Calculated properties

The (11-20) surface of Hf2CSe (R3m) (10.1 Å film) was studied in r²SCAN+SOC, where its work function equals 3.85 eV. Within BEEF-vdW, IrPtGe₂ (P2₁/m, monoclinic) is found to have a density of states within about 0.2 eV of the Fermi energy of 0.167 states/eV per atom. Within PBEsol, a (101̄0) slab of Sc₃PtGa₅ (P6̄2m, hexagonal) (17.2 Å thin film) is found to have a surface energy γ of 1.64 J m⁻². Within MACE-MPA-0 (machine-learned potential), NiCuTe₄ (P2/m, monoclinic) is found to have an atomic volume of 24.2 Å3/atom. Lithium replacing copper (LiCu) in LaYPdCu (F4̄3m, cubic) (sublattice concentration 1/8) was studied in PBEsol, where its density of states within about 0.4 eV of the Fermi energy equals 0.792 states/eV per atom. Within PBEsol, Ti3NbN (R-3m) is found to have a density of states within about 0.4 eV of the Fermi energy of 0.682 states/eV per atom. ordered Hf₀.₅Zr₀.₅Ga (I4₁md, tetragonal) was studied in LDA (remark: doubtful: it includes the strain energy of another functional's geometry), where its ΔEf equals -0.64 eV per atom. Cs₂HgSnTe₄ (I4̄2m, tetragonal) was studied in r2SCAN, where its ΔEf equals -0.73 eV per atom. Within r2SCAN, Zr₃NiCu₂Al₃ (P6̄2m, hexagonal) is found to have a density of states within about 0.2 eV of the Fermi energy of 0.456 states/eV per atom. Within B1WC, a neutral lead vacancy (VPb) in PbTi₂O₅ (Pmmn, orthorhombic) (32-site supercell) is found to have a calculated largest gap near EF of 2.083 eV and a calculated ε(lowest unoccupied) − ε(highest occupied) of 2.083 eV. Sn₂BiSbSe₄S (Cm, monoclinic) was studied in r2SCAN, where its mean separation ⟨d⟩ between selenium and its 4 closest neighbors equals 2.910 Å and its mean separation ⟨d⟩ between sulfur and its 4 closest neighbors equals 2.859 Å. ordered PtSn₀.₅Ge₀.₅Se (P2₁, monoclinic) was studied in r²SCAN0, where its calculated VBM–CBM gap equals 1.58 eV. The (10-11) surface of Y3Co2 (P-3m1) (9.8 Å film) was studied in r2SCAN, where its calculated VBM–CBM gap equals 0.00 eV. Within rev-vdW-DF2, Sn4AsSeS2 (P2/m) is found to have a density of states within about 0.4 eV of the Fermi energy of 0.379 states/eV per atom. Y₂Pd₂Ga (P4/mbm, tetragonal) was studied in HSE06 (remark: doubtful: it includes the strain energy of another functional's geometry), where its ΔEf equals -0.98 eV per atom. Pd₇Au (Fm3̄m, cubic) was studied in SevenNet-0 (machine-learned potential), where its incompressibility equals 166 GPa.